optB88-vdW//rev-vdW-DF2 run on surface reaction CO₂(a) → CO(a) + O(a) on Rh(111) at a pre-existing CO coverage of 6.0 nm⁻², A = 1.01 nm² (remark: the same calculation in rev-vdW-DF2 missed its lab check on clean surfaces' barriers) finished: energy barrier for the surface reaction from the adsorbed initial state = 0.90 eV, reverse activation energy relative to the separately adsorbed products = 1.16 eV, TS energy vs. gas-phase reactant = 0.51 eV, coverage-induced shift of the transition-state energy from its clean-surface value, both relative to the gas phase = 0.21 eV
r²SCAN+rVV10//rev-vdW-DF2 run on the reaction SiH3CH3* → CH3* + SiH3* on Ni/Si-terminated NiSi(111) (remark: the same calculation in rev-vdW-DF2 missed its lab check) finished: energy barrier for the surface reaction from the adsorbed initial state = 1.28 eV, TS energy vs. gas-phase reactant = 0.86 eV
RPBE//rev-vdW-DF2 run on decomposition SiHF* → SiH* + F* over Ni-terminated δ-Ni₂Si(100), indexed with b < a < c finished: energy barrier for the surface reaction from the adsorbed initial state = 1.42 eV
rev-vdW-DF2 run on reaction Ti(CH3CH(CH3)O)4(NH2)* → Ti(CH3CH(CH3)O)3(NH2)* + CH3CH(CH3)O* on N/Ti-terminated TiN(100) (remark: this method missed its lab check) finished: energy barrier for the surface reaction from the adsorbed initial state = 1.30 eV
optB88-vdW//rev-vdW-DF2 run on surface reaction W(OH)F₄_ads → WF₄_ads + OH_ads over W(110) (remark: the same calculation in rev-vdW-DF2 missed its lab check) finished: energy barrier for the surface reaction from the adsorbed initial state = 0.13 eV
RPBE//rev-vdW-DF2 run on the reaction CH* → C* + H* on Ru/Si-terminated CsCl-type RuSi(110) (remark: the surface itself rearranges) finished: energy barrier for the surface reaction from the adsorbed initial state = 1.19 eV
RPBE//rev-vdW-DF2 run on the reaction Ir(acac)3* → Ir(acac)2* + acac* on Ir(111) precovered with 3.7 NH per nm², 1.61 nm² cell, acac: acetylacetonate (remark: the search may have missed a lower arrangement of the layer; the reactant is unbound in this method, so this means little) finished: energy barrier for the surface reaction from the adsorbed initial state = 4.27 eV
optB88-vdW//rev-vdW-DF2 run on reaction SiClI* → SiCl* + I* on Si-terminated ZrSi2(021) (axes c < a < b) (remark: the same calculation in rev-vdW-DF2 missed its lab check) finished: energy barrier for the surface reaction from the adsorbed initial state = 0.17 eV
rev-vdW-DF2 run on the reaction HF* → F* + H* on Si/Ti-terminated Ti5Si3(0001) (remark: this method missed its lab check; the program warned about an electronic state) finished: energy barrier for the surface reaction from the adsorbed initial state = 0.02 eV, TS energy vs. gas-phase reactant = -0.53 eV
rev-vdW-DF2 run on reaction Mo((CH3)3CN)2(N(CH3)2)2* → Mo(CH3C(CH2)(CH3)N)((CH3)3CN)(N(CH3)2)2* + H* on Mo(110) precovered with 4.6 H per nm², A = 1.75 nm² (remark: this method missed its lab check on clean surfaces' barriers) finished: energy barrier for the surface reaction from the adsorbed initial state = 0.78 eV, TS energy vs. gas-phase reactant = -3.83 eV, coverage-induced shift of the transition-state energy from its clean-surface value, both relative to the gas phase = 0.09 eV
RPBE//rev-vdW-DF2 run on decomposition of SiCl₂I* into SiClI* and Cl* over Si/Ti-terminated TiSi₂(131) in the C54 phase (lattice constants ordered a < b < c) (remark: the saddle is mainly another motion than the bond's breaking; further bonds break past the saddle) finished: energy barrier for the surface reaction from the adsorbed initial state = 0.44 eV
RPBE//rev-vdW-DF2 run on SiH₃Br* → SiH₃* + Br* on the Si-terminated (10-11) surface of hexagonal MoSi₂ (remark: the saddle is mainly another motion than the bond's breaking; further bonds break past the saddle; the reactant is unbound in this method, so this means little) finished: energy barrier for the surface reaction from the adsorbed initial state = 0.34 eV
rev-vdW-DF2 run on the reaction Cu(acac)2* → Cu(CH3C(O)CHC(CH2)O)(acac)* + H* on Al-terminated θ-CuAl2(001) precovered with 1.1 acac per nm², 1.83 nm² cell, acac: acetylacetonate (remark: this method missed its lab check on clean surfaces' barriers; it may split as it lands) finished: energy barrier for the surface reaction from the adsorbed initial state = 0.90 eV
optB88-vdW//rev-vdW-DF2 run on dissociation of adsorbed SiFI₃ into SiFI₂* and I* on Si-terminated NbSi₂(10-12) (remark: the same calculation in rev-vdW-DF2 missed its lab check) finished: energy barrier for the surface reaction from the adsorbed initial state = 0.17 eV, TS energy vs. gas-phase reactant = -0.65 eV
optB88-vdW//rev-vdW-DF2 run on surface reaction cyclo[CH₂CH₂CH₂CH₂CH₂](ads) → cyclo[CH₂CH₂CH₂CH₂CH](ads) + H(ads) on Ru(10-11) (remark: the same calculation in rev-vdW-DF2 missed its lab check) finished: energy barrier for the surface reaction from the adsorbed initial state = 0.61 eV, TS energy vs. gas-phase reactant = -0.14 eV
RPBE//rev-vdW-DF2 run on dissociation of adsorbed HCO into adsorbed CO and H on the Al/Sc-terminated Al₃Sc(111) surface finished: energy barrier for the surface reaction from the adsorbed initial state = 0.64 eV
r²SCAN+rVV10//rev-vdW-DF2 run on OH* dissociation to H* and O* on the Cu(111) surface (remark: the same calculation in rev-vdW-DF2 missed its lab check) finished: energy barrier for the surface reaction from the adsorbed initial state = 1.73 eV
rev-vdW-DF2 run on reaction Al(C2H5)2(EtCp)* → Al(C2H5)2* + (EtCp)* on Al/Ir-terminated IrAl(110) (remark: this method missed its lab check) finished: energy barrier for the surface reaction from the adsorbed initial state = 0.70 eV, TS energy vs. gas-phase reactant = -2.65 eV
optB88-vdW//rev-vdW-DF2 run on reaction chain-C6* → CCCCC* + C* on Al-terminated γ-TiAl(110), chain-C6: a chain of bare carbon atoms (remark: the same calculation in rev-vdW-DF2 missed its lab check; the surface itself rearranges; a much lower path may exist) finished: energy barrier for the surface reaction from the adsorbed initial state = 1.41 eV
r²SCAN+rVV10//rev-vdW-DF2 run on the reaction Al(N(CH3)2)(Me-amd)* → Al(Me-amd)* + N(CH3)2* on Al/Rh-terminated RhAl(110), Me-amd: N,N'-dimethylacetamidinate (remark: the same calculation in rev-vdW-DF2 missed its lab check) finished: energy barrier for the surface reaction from the adsorbed initial state = 0.79 eV
RPBE//rev-vdW-DF2 run on CH₃C(CH)CH* dissociation to CH₃CCH* + CH* on Mo₃Si(110)-Si finished: energy barrier for the surface reaction from the adsorbed initial state = 1.26 eV
RPBE//rev-vdW-DF2 run on surface reaction Al(N(CH₃)₂)F₂(ads) → AlF₂(ads) + N(CH₃)₂(ads) on the Al termination of Al₃Ta(110) finished: energy barrier for the surface reaction from the adsorbed initial state = 1.06 eV, TS energy vs. gas-phase reactant = -0.69 eV
optB88-vdW//rev-vdW-DF2 run on the reaction CHOH* → HCO* + H* on Ni(111) (remark: the same calculation in rev-vdW-DF2 missed its lab check) finished: energy barrier for the surface reaction from the adsorbed initial state = 0.71 eV
optB88-vdW//rev-vdW-DF2 run on dissociation of adsorbed NiHCl into adsorbed NiCl and H on the Al/Ni-terminated NiAl(110) surface (remark: the same calculation in rev-vdW-DF2 missed its lab check) finished: energy barrier for the surface reaction from the adsorbed initial state = 0.31 eV